Simulation summary

Formula  Space group  Theory  V/N [Å3/atom]
As2In4Se3  No. 156  r2SCAN+rVV10  27.5